1. Al diffusion along the Σ11 (113)[1-10] symmetric tilt grain boundary in bcc Mo: PBEsol (remark: the same calculation in r2SCAN missed its lab check) activation energy for migration of the Al–vacancy pair on Mo sites along [11̄0] 1.62 eV, activation energy for migration of the Al–vacancy pair on Mo sites along [332̄] 1.82 eV, Al interstitial(cy) migration barrier along [11̄0] 0.90 eV, Al interstitial(cy) migration barrier along [332̄] 1.92 eV
2. (101̄0)-oriented GaN functionalized with a single NH₂ at every surface Ga site and a single H at every surface N site, reaction NH2* + HCOOH → O2CH* + NH3 (surface group's replacement), simulation cell of area 0.99 nm²: r²SCAN+rVV10 (remark: the saddle covers only a later part of the step) zero-point correction to the activation barrier (from the start of the path) 0.00 eV, zero-point energy correction to the transition-state energy relative to the separated reactants 0.05 eV
3. interstitial O near the interface of monoclinic HfO2(001) on amorphous SiO2, 2.3 Å into the monoclinic HfO2 from interface 2, bonded to 3 Hf at charge 0, bonded to 3 Hf at charge -2: r2SCAN (remark: one site in one model; the defect moves or rebonds away from this site; its depth differs with its charge; the same calculation in HSE06 missed its lab check) effective U for charge state -1 -0.04 eV
4. ZrSi₂ (Cmcm), freestanding 0.84 nm thick membrane with (110) surface orientation, made, 14-layer slab, Si-terminated on both sides, outermost Si–Si interlayer spacing 0.37 Å before relaxation: r2SCAN optimized spacing between layers 1 and 2, counted from the top surface 0.339 angstrom, optimized spacing between layers 2 and 3, counted from the top surface 1.025 angstrom, optimized spacing between layers 3 and 4, counted from the top surface 0.360 angstrom
5. amorphous phase of In-Ga-Zn-O with 3:1:1 cation stoichiometry, In atom (bonded to 5 O at 2.07 to 2.29 Å), quenched, defect-free, sample ID 8: r2SCAN (remark: such values missed their lab check, which had only other elements; a learned potential made the glass) ¹¹⁵In quadrupolar coupling constant C_Q -179 MHz, asymmetry parameter of the nuclear quadrupole interaction 0.81
6. the gas-phase protolysis SnCl2 + PH3 → Sn(PH2)Cl + HCl: CCSD(T)//ωB97X-D3(BJ) H(products) − H(reactants) at 298 K 89.3 kJ mol⁻¹
7. (0001) face of beta-Si₃N₄ bearing 6.0 OH and 6.0 NH species per square nanometre, C atom (bonded to 3 H and Al; one of 2 alike) of intact adsorbed AlMe2(OiPr), surface coverage 0.67 nm⁻²: r²SCAN on r²SCAN+rVV10 geometries (remark: the surface is metastable, as it has a lower form) ground-state Bader charge of C -0.71 e, Bader charge on core-ionised C, counting the hole's positive charge -1.38 e, ΔN_Bader of the adsorbate (core-hole state minus ground state, overestimates charge transfer) 0.07, range of initial-state C 1s core-level shifts among like atoms (max − min) 0.09 eV
8. clean Co(0001), ordered monolayer of the thiol C12H26S (R-SH → RS* + ½ H2, R = dodecyl), areal density 3.81 nm⁻², 1-molecule supercell: rev-vdW-DF2 N_gauche in the tails 0 per cell, avg. no. of bonds to substrate 3 per molecule, mean d(S_mol–Co_surf) 2.24 angstrom
9. transfer of one hydrogen atom from CH₃OH* to the surface, leaving CH₂OH*, on Rh(211) initially covered with 1.7 Cp rings/nm², A = 1.78 nm²: rev-vdW-DF2 (remark: the search may have missed a lower arrangement of the layer) C-H bond length in the transition state (breaking bond) 1.43 angstrom, modulus of the imaginary harmonic frequency of the transition structure on a rigid slab 783 cm^-1, total net Bader charge of the adsorbed species in the TS geometry -0.04 e, ZPVE correction to the forward barrier height -0.17 eV
10. a-GaZnO (Ga:Zn = 1:2), O atom (of a hydroxyl; neighbours Ga at 1.85 Å (which has 4 O), Zn at 2.00 Å (4 O), Zn at 2.32 Å (5 O); H at 1.002 Å; 1.0 Å from the defect) at interstitial H (charge +1; as a hydroxyl; nearest metals Zn at 2.2 Å, Ga at 2.5 Å, Zn at 2.5 Å, Zn at 2.9 Å and Ga at 3.0 Å), broadening = 1 eV, energy calibrated to expt. ZnO peak: r²SCAN with half a core hole (remark: not checked against measurements; a learned potential made the glass) σ_peak (O K-edge absorption, 1st of 2 peaks) 1.41 Mb, σ_abs at O K-edge peak 2 of 2 1.32 Mb
11. atomic B adlayer on Ir(100), A = 1.19 nm²: r²SCAN+rVV10//rev-vdW-DF2 (remark: lies above a mixture of thinner and denser layers in rev-vdW-DF2) E_form per adsorbate (mean, 10.1 nm⁻², reference states BH₃(g), H₂(g)) -2.16 eV
12. dissociation step *CCHCH₂CHCCHCO → *CHCCHCH₂CHC + *CO on the (111) facet of Pt: harmonic transition-state theory on RPBE//rev-vdW-DF2 log10 kf(200 °C) in s⁻¹ 2.8, log10 kf(300 °C) in s⁻¹ 4.7, log10 kf(400 °C) in s⁻¹ 6.1, log10(k_rev/s⁻¹) at 300 °C, per site at unit coverages 1.1
13. O atom transfer from adsorbed HCO to the Al-terminated Ni₂Al₃(101̄1) surface, leaving CH*: r²SCAN+rVV10//rev-vdW-DF2 (remark: not checked against measurements) reaction energy at infinite separation of the adsorbed species -2.21 eV
14. two-step thermal ALD of Cu on Cu(111), with a [CuCl]3 dose followed by a SiH₄ dose, doses: 10 Pa for 2 s then 100 Pa for 10 s, with 5 s purges: a mean-field microkinetic model on RPBE//rev-vdW-DF2 (worse than guessing on published processes) (remark: this model missed its lab check; growth may be false or begin too cold, as the functionals may put it too far downhill; some by-products' volatility is assumed; the window has gaps; near this end, growth that counts as self-limited may still rise with the dose) upper temperature limit of the ALD window (scanned from 50 to 400 °C) 400 °C
15. InP (F-43m), Si on In's site at the P core of the Lomer edge dislocation, Burgers vector 1/2⟨110⟩, line along ⟨110⟩, glide plane (001), core structure: 5/7 ring, one defect per 16.7 Å of line: HSE06 on r²SCAN geometries (remark: not checked against measurements; the crystal between the cell's cores is strongly sheared) equilibrium charge state q at the dislocation core for EF = E_VBM + Eg/2 1 e, equilibrium charge state q in the bulk for EF = E_VBM + Eg/2 1 e
16. cubic BP, Br atom occupying a P lattice site: G0W0@r²SCAN + r²SCAN relaxation energies (remark: not converged with the cell's size; not checked against measurements) E(2+/1+) - E_VBM 1.00 eV, E(1+/0) - E_VBM 1.68 eV
17. a 5-atom Re cluster on monolayer MoS2, lowest form found, unreacted with the surface: r²SCAN+rVV10 (remark: this method missed its lab check; the intact adatom is only metastable; rests on an intact structure that is metastable against reacting with the surface) energy to remove one atom from the cluster as an isolated adatom 3.50 eV
18. [Pt(NO₃)(OH)₃(H₂O)₂]⁰(aq), octahedral, singlet, ligand bound by 1 O; ligand, in any protonation state: nitrate: ωB97M-V/SMD//B3LYP-D4 with no outer waters Pt partial atomic charge (IAO) 1.72 e, sum of IAO partial charges over the atoms of the NO₃ ligand -0.71 e, ⟨q_IAO⟩ of the H₂O ligands 0.20 e, average OH ligand charge (IAO) -0.47 e, IAO charge on the most positive H 0.450 e
19. antipolar Hf₀.₅Zr₀.₅O₂ (orthorhombic, Pbca, No. 61) with cation-site occupancies of 6.25% Al and 6.25% Gd and a compensating O-site vacancy fraction of 3.12%, cell and ions relaxed to zero stress, single Hf₁₄Zr₁₄Al₂Gd₂O₆₂ SQS cell: r²SCAN+rVV10 (remark: not checked against measurements; 4f levels left out) computed band gap (counting any defect levels) 4.34 eV
20. 4-atom magnesium cluster supported on monolayer HfS₂ in the 1T phase, most favorable lying-down configuration: r²SCAN+rVV10 (remark: the flat form isn't level) shortest Mg-Mg internuclear distance in the cluster 3.02 angstrom, closest contact with a surface S atom 2.46 angstrom, Bader charge transfer from the cluster to the support (positive when the cluster loses electrons) 3.93 e, ms of the cluster (Hirshfeld, net) 0.0 Bohr magnetons, metal–support adhesion energy of the whole cluster, with the free cluster held in its adsorbed shape (positive if bound) 4.73 eV
21. oxygen vacancy (V_O) in amorphous indium gallium zinc oxide with In:Ga:Zn = 1:2:1, 171-atom model no. 8: r²SCAN + transition-state theory (remark: a learned potential made the glass; not checked against measurements; corrected for the glass's own relaxation) log10 defect diffusivity (cm²/s), 100 °C, EF at conduction band minimum, trapping at q = 0 -20.8, log10 defect diffusivity (cm²/s), 200 °C, EF at conduction band minimum, trapping at q = 0 -16.7, log10 defect diffusivity (cm²/s), 300 °C, EF at conduction band minimum, trapping at q = 0 -14.0, log10 defect diffusivity (cm²/s), 400 °C, EF at conduction band minimum, trapping at q = 0 -12.1
22. amorphous phase of In-Ga-Zn-O with 1:1:2 cation stoichiometry, Zn atom (bonded to 4 O; 2.59 Å from the defect) at interstitial H (charge +1; as a hydroxyl; nearest metals Zn at 2.4 Å, Zn at 2.6 Å, Zn at 2.8 Å, Ga at 2.9 Å and In at 3.0 Å): r2SCAN (remark: such values missed their lab check; a learned potential made the glass; includes a lasting rearrangement of the glass) C_Q (e²qQ/h) of ⁶⁷Zn 18.0 MHz, asymmetry parameter of the nuclear quadrupole interaction 0.81
23. RuSi (Pm-3m), Ir migration by the vacancy mechanism, on Ru's site, paired with a vacancy of Ru, rich limits set by the pure elements or spontaneous vacancies, ignoring other compounds: r2SCAN (remark: this method missed its lab check; an upper bound; diffusion in real samples may be far faster) Ru-rich activation energy for diffusion via equilibrium vacancies 4.85 eV, Si-rich activation energy for diffusion via equilibrium vacancies 4.58 eV
24. C diffusion along the coincidence interface of Mo(110) with two sheets of graphene, 16:22 surface unit cell match, twist angle 6.2°, graphene strain -0.1% and -2.6%: rev-vdW-DF2 (remark: the same calculation in r2SCAN missed its lab check; an idealized interface; some host atoms leave their sites in the lowest form) activation energy for diffusion along [1̄11] (including any defect formation energy) 1.84 eV, activation energy for diffusion along [11̄2] (including any defect formation energy) 1.84 eV, change in diffusion activation energy from bulk to boundary (direction of lowest activation energy) 0.58 eV, activation energy in the easiest direction minus the bulk value, plus the segregation energy -1.18 eV
25. a-InZnO (In:Zn = 5:1), O atom (bonded to 4 In; 1.97 Å from the defect) at an O vacancy holding one H (charge +1; as H on metal; the missing O was bonded to 3 In and 1 Zn; nearest metals In at 1.8 Å, In at 2.0 Å, Zn at 2.2 Å, In at 2.4 Å and In at 3.4 Å): r2SCAN (remark: not checked against measurements; a learned potential made the glass; includes a lasting rearrangement of the glass; without the cell's charged background, about 0.2 eV higher per unit of positive charge; with the core hole its sign may differ) O 1s BE shift (initial state only) vs. mean O BE of the defect-free film -0.27 eV, initial-state O 1s core-level binding energy shift relative to the same atom in the defect-free structure -0.03 eV
26. reaction Ru(cymene)(chd)* → Ru(cyclo[CH2CHCHCHCHCH])(cymene)* + H* on Ru(10-15) precovered with 0.6 cymene per nm², 1.69 nm² cell, chd: 1,3-cyclohexadiene, cymene: p-cymene: rev-vdW-DF2 (remark: the barrier may be far too high, as the path may not begin at the reactant's lowest pose; the layer rearranges into a higher form than its reference, and a lower one may exist; the search may have missed a lower arrangement of the layer) C-H bond length in the transition state (breaking bond) 1.36 angstrom, modulus of the imaginary harmonic frequency of the transition structure on a rigid slab 412 cm^-1, total net Bader charge of the adsorbed species in the TS geometry -0.79 e, ZPVE correction to the forward barrier height -0.10 eV
27. aqueous cleavage of the Si-Sb bond of Si(OH)3-SbH2 (a cluster model of antimony-doped silicon) by water, neat H₂O, associative path, 3 added explicit H₂O: ωB97M-V/C-PCM//B3LYP-D4 (remark: this method missed its lab check) Gibbs free energy of the reactant complex relative to the separated reactants at 25 °C 13.1 kJ mol⁻¹, free energy of the Si–O bond-forming transition state TS1 relative to the isolated reactants at 25 °C 55.6 kJ mol⁻¹, Gibbs free energy at 25 °C of adduct intermediate Int1 referenced to the infinitely separated reactants 57.8 kJ mol⁻¹, ΔG_TS2 (Si-Sb breaking + H transfer, T = 25 °C, relative to the free reactants) 58.6 kJ mol⁻¹, Gibbs free energy of the second intermediate (bond cleaved, new group on the central atom) relative to the separated reactants at 25 °C 32.6 kJ mol⁻¹, G(TS3, H transfer) − G(isolated reactants) at 25 °C 30.9 kJ mol⁻¹
28. α-cristobalite SiO₂(101) surface with 4.9 single silanol groups per nm², band of the O-H stretch of hydrogen-bonded OH bonded to Si (the higher in wavenumber of 2 such; one mode per cell) at the reacting site after the step O-Ru(C5H5)(CO)2* + H2O → O-Ru(OH)(CO)2* + CpH (earlier: RuCpEt(CO)2 binds at O-H and loses Et as C2H6), simulation cell of 1.6 nm²: r²SCAN+rVV10 (remark: such values missed their lab check in r2SCAN+rVV10; the product may have lower forms) harmonic wavenumber 3629 cm^-1, harmonic wavenumber after deuteration (H → D) 2644 cm^-1
29. dissociation of adsorbed SiH₃Cl into adsorbed SiH₂Cl and H on the Cl-covered, Si-terminated CoSi₂(111) surface (9.9 Cl nm⁻²), A = 1.12 nm²: rev-vdW-DF2 (remark: this method missed its lab check on clean surfaces' barriers; the layer has a lower arrangement that the search missed; the surface itself rearranges; the layer rearranges into a higher form than its reference, and a lower one may exist; may include a further rebuilding of the surface; DFT didn't follow the whole path) transition-state level on the energy profile, with the gas-phase reactant as zero 1.35 eV
30. SiCl₄* dissociating to SiCl₃* + Cl* on Co/Si-terminated CoSi(100) at 0.6 iPr-dad/nm², 1.56 nm² cell, iPr-dad: 1,4-diisopropyl-1,4-diazabutadiene: harmonic transition-state theory on r²SCAN+rVV10//rev-vdW-DF2 (remark: the same calculation in rev-vdW-DF2 missed its lab check on clean surfaces' barriers; DFT didn't follow the whole path; the slab's lower magnetic state isn't used; may be too fast, as any rise to the separated fragments isn't counted) log10 kf(200 °C) in s⁻¹ 9.1, log10 kf(300 °C) in s⁻¹ 9.7, log10 kf(400 °C) in s⁻¹ 10.1
31. Mo₃Si (Pm3̄n), W atom occupying a Mo lattice site: optB86b-vdW on r²SCAN geometries (remark: not checked against measurements) solution energy of W relative to bulk W and bulk Mo 0.34 eV
32. amorphous In-Ga oxide (In:Ga = 1:5), O atom (bonded to 1 In and 2 Ga at 1.80 to 2.18 Å) (the highest in coupling of 3 such), defect-free, quenched sample 4: HSE06 on r²SCAN geometries (remark: such values missed their lab check; a learned potential made the glass) ¹⁷O C_Q 5.56 MHz